First-principles data

Compound & Case & Theory & Remark & Result \\
\hline
α-cristobalite SiO$_2$(101) terminated by 4.9 non-geminal single silanol groups per nm² & reaction O-TaCl4* + AlMe3 → O-TaMeCl3* + AlMe2Cl (ligand swap with a co-reactant; following O-H* + TaCl5 → O-TaCl4* + HCl; the grafted Ta is bonded to one O and one OH of the surface), 1.63 nm² surface cell & ωB97M-V//r²SCAN+rVV10 & not checked against measurements & ΔE$_{ads}$ before reaction (negative if bound) -1.01 eV; reaction energy with both reactants and products at infinite separation -0.18 eV; reaction energy from separated reactants to separated products, best site found -0.43 eV; ΔE$_{rxn}$ from the separated reactants to the adsorbed products, prior to desorption -1.60 eV; energy cost of desorbing the gaseous product from the surface 1.42 eV \\
otherwise Cl-covered Ge(001) with a (2×1) reconstruction & reaction SiH2Cl2(g) → SiH2Cl* + Cl* (dissociative adsorption) at the two atoms of one dimer (bare Ge and bare Ge), 2.56 nm² surface cell & HSE06-D3(BJ)//r²SCAN+rVV10 with a ωB97M-V cluster correction & not checked against measurements & ΔE$_{ads}$ before reaction (negative if bound) -0.85 eV; reaction energy relative to the separated reactants -1.48 eV \\
H-covered Si(111) surface, apart from the reacting sites & reaction SiH3CH3(g) → SiH3* + CH3* (dissociative adsorption) at two neighbouring top atoms (bare Si and bare Si), 1.15 nm² surface cell & RPBE//r²SCAN+rVV10 & not checked against measurements & ΔE$_{ads}$ before reaction (negative if bound) 0.03 eV; reaction energy relative to the separated reactants -1.93 eV \\
m-HfO$_2$($\bar{1}$11), clean surface & ligand transfer O* + CF4 → O-CF3* + F*, which hands F to a top Hf atom (originally bonded to 6 O), 1.31 nm² surface cell & RPBE//r²SCAN+rVV10 & not checked against measurements & adsorption energy of the reactant in the initial state, negative when bound 0.28 eV; reaction energy from the separated reactants to the product -1.07 eV \\
Si$_{0.5}$Ge$_{0.5}$(100)-(2×1) with its dimer atoms each bearing one H & etch step (*Si)2(*SiH)GeH + HF(g) → (*Si)2GeHF + *SiH2 (HF breaking the Ge-Si dimer bond), initial Ge site coordination: 1 H at 1.54 Å + 3 Si at 2.40/2.41/2.44 Å, A$_{cell}$ = 1.22 nm² & rev-vdW-DF2//r²SCAN+rVV10 & not checked against measurements; one random arrangement of the alloy & adsorption energy of the reactant in the initial state, negative when bound -0.13 eV; reaction energy from the separated reactants to the product -0.36 eV \\
clean Si(001)-(2×1) with one P atom in the nearest equivalent top-layer site not bonded to the reaction site & reaction Si2H6(g) → Si2H5* + H* (dissociative adsorption) at the two atoms of one dimer (bare Si and bare Si), 2.36 nm² surface cell & HSE06-D3(BJ)//r²SCAN+rVV10 & not checked against measurements & ΔE$_{ads}$ before reaction (negative if bound) -0.84 eV; reaction energy relative to the separated reactants -2.77 eV \\
H-terminated 4H-SiC(000$\bar{1}$) (one H per surface C atom) & etch step (*Si)3CH + HCl(g) → (*Si)2CH2 + *SiCl (HCl breaking the C-Si back bond), 0.98 nm² surface cell & HSE06-D3(BJ)//r²SCAN+rVV10 & not checked against measurements; on the hexagonally stacked one of this polytype's two terraces & energy of adsorption before reaction (negative = favourable) -0.20 eV \\
clean Si(001)-2×1, with one Sn atom just under the site & reaction SiH2Cl2(g) → SiHCl2* + H* (dissociative adsorption) at the two atoms of one dimer (bare Si and bare Si), 2.36 nm² cell & rev-vdW-DF2//r²SCAN+rVV10 & not checked against measurements & ΔE$_{ads}$ before reaction (negative if bound) -0.34 eV; reaction energy relative to the separated reactants -2.13 eV \\